DFT results

CsK<sub>2</sub>Ac<sub>3</sub>Te<sub>6</sub> [#12] by HSE06 => volume 43.6 Å³/atom
Fr<sub>2</sub>CaZnI<sub>6</sub> [#164] by PET-MAD-S 1.6 (machine-learned potential) => lowest optical phonon at the zone centre (negative if imaginary) 22.02 cm⁻¹
Zr<sub>2</sub>PtS<sub>6</sub> [#164], +1% uniaxial deformation along [1-100] by LDA => computed smallest direct gap 1.131 eV
SnZn<sub>3</sub>Se<sub>2</sub>Te<sub>2</sub> [#38] by PET-OMAD-S (machine-learned potential) => volume 26.7 Å³/atom
ordered Mg<sub>0.5</sub>Cd<sub>0.5</sub>Se [#141] by PBEsol => energy of formation -0.86 eV/atom
ReAg<sub>8</sub> [#139] by PBEsol => energy of formation 0.40 eV/atom
TiRhCuGa [#216], +2.4% equibiaxial strain in (111) by HSE06 => lowest optical phonon at the zone centre (negative if imaginary) 78.68 cm⁻¹
Cd<sub>2</sub>AlPN<sub>4</sub> [#31] by PBEsol => mean electron mass 0.27 m_e